First-principles data

* MoSnPtS6 (space group P312, No. 149): rVV10 elastic constant C33 34.91 GPa, elastic constant C44 8.84 GPa, Poisson's ratio (Hill average) 0.279
* Y8C3N (space group R-3m, No. 166): HSE elastic constant C33 138.1 GPa, elastic constant C44 24.19 GPa, Poisson's ratio (Hill average) 0.254
* TaAgN2 (space group I-42d, No. 122): GGA-PBEsol elastic constant C33 185.3 GPa, elastic constant C44 10.01 GPa, highest zone-centre vibration of the computed cell 922.2 cm⁻¹, Poisson's ratio (Hill average) 0.434, longitudinal speed of sound in a polycrystal 4.140 km/s
* HgScRbBr6 (space group P312, No. 149): GGA-PBEsol elastic constant C33 10.63 GPa, elastic constant C44 4.74 GPa, Poisson's ratio (Hill average) 0.371, longitudinal speed of sound in a polycrystal 2.051 km/s, transverse speed of sound in a polycrystal 0.928 km/s, elastic Debye temperature 94.36 K
* ZnAg2Br4 (space group P-42m, No. 111): GGA-PBEsol elastic constant C33 21.76 GPa, elastic constant C44 9.62 GPa, highest zone-centre vibration of the computed cell 212.9 cm⁻¹, Poisson's ratio (Hill average) 0.362, longitudinal speed of sound in a polycrystal 2.172 km/s, transverse speed of sound in a polycrystal 1.011 km/s
* Cu5Pt7 (space group P4mm, No. 99): GGA-PBEsol elastic constant C33 254.8 GPa, elastic constant C44 99.49 GPa, Poisson's ratio (Hill average) 0.363
* Ti2CSb (space group P6_3/mmc, No. 194): GGA-PBEsol elastic constant C33 254.2 GPa, elastic constant C44 103.5 GPa, Poisson's ratio (Hill average) 0.318, longitudinal speed of sound in a polycrystal 5.995 km/s, transverse speed of sound in a polycrystal 3.099 km/s, elastic Debye temperature 423.2 K
* AlCaSi (space group I4_1md, No. 109): GGA-PBEsol elastic constant C33 161.8 GPa, elastic constant C44 42.92 GPa, Poisson's ratio (Hill average) 0.217, longitudinal speed of sound in a polycrystal 7.111 km/s, transverse speed of sound in a polycrystal 4.275 km/s, elastic Debye temperature 506.2 K